transition-state theory on ωB97M-V//r²SCAN+rVV10 predicts that the reaction OH* + Hacac → acac* + H2O (Hacac = acetylacetone (enol)) on β-Si3N4(0001) surface terminated with 6.0 OH nm⁻² and 6.0 NH nm⁻² (1.50 nm² slab cell, gas phase at 10 Pa) (remark: r2SCAN+rVV10 missed its lab check on sticking probabilities; the slab has a lower form) has a Arrhenius activation energy of the reaction from the adsorbed state (250 °C) of 2.19 eV, a log10 of the rate constant of the reaction from the adsorbed state in s⁻¹ (250 °C) of -9.6, a log10 of the reverse rate constant in s⁻¹ (250 °C) of -5.7 and a log10 of the reaction probability per collision (250 °C) of -19.7.

transition-state theory on optB88-vdW//r²SCAN+rVV10 predicts that the reaction TaCl5 → TaCl4* + Cl* at a full inhibitor layer of aniline (bound by aniline → C6H6N* + ½ H2; 1.9 per nm²) on clean (0001) surface of ruthenium (1.57 nm² slab cell, gas phase at 10 Pa) (remark: not checked against measurements; a higher saddle may lie on the way; the inhibitors move aside, over an unknown barrier; with estimated vibrations) has a Arrhenius activation energy of the reaction from the adsorbed state (400 °C) of 0.17 eV, a log10 of the rate constant of the reaction from the adsorbed state in s⁻¹ (400 °C) of 12.0, a log10 of the reverse rate constant in s⁻¹ (400 °C) of 9.1 and a log10 of the forward rate per site in s⁻¹, ignoring the reverse reaction (400 °C) of 4.0.

transition-state theory on rev-vdW-DF2//r²SCAN+rVV10 gives the reaction HfCp(NMe2)3 → C11H22HfN3* + H* (by C-H scission; HfCp(NMe2)3 = (cyclopentadienyl)tris(dimethylamido)hafnium) at a full inhibitor layer of 1,3-dimethylimidazol-2-ylidene (bound by IMe → C5H7N2* + ½ H2; 3.4 per nm²) on bare W(110) (1.48 nm² cell, gas at 10 Pa) (remark: not checked against measurements; an unconfirmed saddle; with estimated vibrations) a Arrhenius activation energy of the reaction from the adsorbed state (250 °C) of 1.79 eV, a log10 of the rate constant of the reaction from the adsorbed state in s⁻¹ (250 °C) of -9.1 and a log10 of the reaction probability per collision (250 °C) of -22.5.

transition-state theory on rev-vdW-DF2//r²SCAN+rVV10 gives the reaction [C6H6N]H* + Hf(NMe2)4 → [C6H6N]Hf(NMe2)3* + HNMe2 (Hf(NMe2)4 = tetrakis(dimethylamido)hafnium) at a full inhibitor layer of aniline (bound by aniline → aniline*; 1.8 per nm²) on clean (111) surface of platinum (1.67 nm² slab cell, gas phase at 10 Pa) (remark: not checked against measurements; with estimated vibrations) a Arrhenius activation energy of the reaction from the adsorbed state (250 °C) of 0.65 eV, a log10 of the rate constant of the reaction from the adsorbed state in s⁻¹ (250 °C) of 6.8, a log10 of the reverse rate constant in s⁻¹ (250 °C) of 4.8, a Arrhenius activation energy of desorption of the gaseous product (250 °C) of 0.93 eV, a log10 of the rate constant of desorption of the gaseous product in s⁻¹ (250 °C) of 8.6 and a log10 of the reaction probability per collision (250 °C) of -6.3.

transition-state theory on r²SCAN+rVV10 predicts that the reaction Mo(CO)6 → Mo(CO)5* + CO at a full inhibitor layer of benzotriazole (bound by benzotriazole + OH* → C6H4N3* + H2O; 2.1 per nm²) on amorphous SiO2 surface with an OH density of 4.1 nm⁻² (1.45 nm² slab cell, gas phase at 10 Pa) (remark: not checked against measurements; one patch of a glass that a learned potential made; the slab has a lower form; with estimated vibrations) has a Arrhenius activation energy of the reaction from the adsorbed state (250 °C) of 1.33 eV, a log10 of the prefactor of the reaction from the adsorbed state in s⁻¹ (250 °C) of 12.2, a log10 of the rate constant of the reaction from the adsorbed state in s⁻¹ (250 °C) of -0.7, a log10 of the reverse rate constant in s⁻¹ (250 °C) of 7.9, a Arrhenius activation energy of desorption of the gaseous product (250 °C) of 0.13 eV and a log10 of the prefactor of desorption of the gaseous product in s⁻¹ (250 °C) of 13.5.

transition-state theory on ωB97M-V//r²SCAN+rVV10 predicts that the reaction O-H* + MoO2Cl2 → O-MoO2Cl* + HCl at a full inhibitor layer of (dimethylamino)trimethylsilane (bound by SiMe3(NMe2) + H* → SiC3H9* + C2H7N; 2.7 per nm²), less one molecule per cell, on amorphous Al2O3 surface with an OH density of 7.2 nm⁻² (1.11 nm² slab cell, gas phase at 10 Pa) (remark: not checked against measurements; one patch of a glass that a learned potential made; the slab has a lower form; with estimated vibrations) has a Arrhenius activation energy of the reaction from the adsorbed state (400 °C) of 0.81 eV, a log10 of the rate constant of the reaction from the adsorbed state in s⁻¹ (400 °C) of 7.2, a log10 of the reverse rate constant in s⁻¹ (400 °C) of 9.9 and a log10 of the reaction probability per collision (400 °C) of -0.1.

transition-state theory on r²SCAN+rVV10 predicts that the reaction Ru(EtCp)2 → C14H17Ru* + H* (by C-H scission, and then H2O leaves to the gas; Ru(EtCp)2 = bis(ethylcyclopentadienyl)ruthenium) at a full inhibitor layer of acetic acid (bound by AcOH + OH* → C2H3O2* + H2O; 5.6 per nm²), less one molecule per cell, on Cu2O(100) with bridging OH at an areal density of 5.6/nm², standing in for copper's native oxide (1.43 nm² slab cell, gas phase at 10 Pa) (remark: not checked against measurements; with estimated vibrations) has a Arrhenius activation energy of the reaction from the adsorbed state (250 °C) of 1.40 eV, a log10 of the prefactor of the reaction from the adsorbed state in s⁻¹ (250 °C) of 12.8, a log10 of the rate constant of the reaction from the adsorbed state in s⁻¹ (250 °C) of -0.7, a log10 of the reverse rate constant in s⁻¹ (250 °C) of 8.9, a Arrhenius activation energy of desorption of the gaseous product (250 °C) of 0.82 eV and a log10 of the prefactor of desorption of the gaseous product in s⁻¹ (250 °C) of 16.5.

transition-state theory on rev-vdW-DF2//r²SCAN+rVV10 predicts that the reaction Hf(OtBu)4 → C16H35HfO4* + H* (by C-H scission; Hf(OtBu)4 = tetrakis(tert-butoxo)hafnium) at a full inhibitor layer of pyridine (bound by pyridine → C5H4N* + ½ H2; 4.7 per nm²) on clean (111) surface of copper (1.48 nm² slab cell, gas phase at 10 Pa) (remark: not checked against measurements; a higher saddle may lie on the way; the inhibitors move aside, over an unknown barrier; with estimated vibrations) has a Arrhenius activation energy of the reaction from the adsorbed state (250 °C) of 3.19 eV, a log10 of the rate constant of the reaction from the adsorbed state in s⁻¹ (250 °C) of -19.1, a log10 of the reverse rate constant in s⁻¹ (250 °C) of 9.8 and a log10 of the reaction probability per collision (250 °C) of -34.0.

transition-state theory on optB88-vdW//r²SCAN+rVV10 gives the reaction AlHMe2 → C2H6Al* + H* (by C-H scission, on the surface's metal atoms; AlHMe2 = hydridodimethylaluminium) on bare TiN(100) (1.16 nm² cell, gas at 10 Pa) (remark: r2SCAN+rVV10 missed its lab check on sticking probabilities) a Arrhenius activation energy of the reaction from the adsorbed state (250 °C) of 1.70 eV, a log10 of the rate constant of the reaction from the adsorbed state in s⁻¹ (250 °C) of -3.9, a log10 of the reverse rate constant in s⁻¹ (250 °C) of 6.5 and a log10 of the reaction probability per collision (250 °C) of -1.9.

transition-state theory on optB88-vdW//r²SCAN+rVV10 predicts that the reaction [C4H9S]* + Ru(tmm)(CO)3 → [C4H9S]Ru(tmm)(CO)2* + CO (Ru(tmm)(CO)3 = tricarbonyl(trimethylenemethane)ruthenium) at a full inhibitor layer of butanethiol (bound by BuSH + OH* → C4H9S* + H2O; 5.2 per nm²), less one molecule per cell, on amorphous InGaZnO4 surface with an OH density of 6.9 nm⁻² (1.16 nm² slab cell, gas phase at 10 Pa) (remark: not checked against measurements; an unconfirmed saddle; one patch of a glass that a learned potential made; the slab has a lower form; with estimated vibrations) has a Arrhenius activation energy of the reaction from the adsorbed state (250 °C) of 2.10 eV, a log10 of the rate constant of the reaction from the adsorbed state in s⁻¹ (250 °C) of -7.3, a log10 of the reverse rate constant in s⁻¹ (250 °C) of 9.9 and a log10 of the reaction probability per collision (250 °C) of -19.8.

transition-state theory on r²SCAN+rVV10 gives the reaction [C6H5N]H* + AlEt3 → [C6H5N]AlEt2* + C2H6 (AlEt3 = triethylaluminium) at a full inhibitor layer of aniline (bound by aniline → C6H6N* + ½ H2; 2.6 per nm²) on bare Mo(110) (1.54 nm² cell, gas at 10 Pa) (remark: not checked against measurements; with estimated vibrations) a Arrhenius activation energy of the reaction from the adsorbed state (250 °C) of 1.15 eV, a log10 of the prefactor of the reaction from the adsorbed state in s⁻¹ (250 °C) of 13.0, a log10 of the rate constant of the reaction from the adsorbed state in s⁻¹ (250 °C) of 2.0, a log10 of the reverse rate constant in s⁻¹ (250 °C) of -1.3, a Arrhenius activation energy of desorption of the gaseous product (250 °C) of 0.32 eV and a log10 of the prefactor of desorption of the gaseous product in s⁻¹ (250 °C) of 15.3.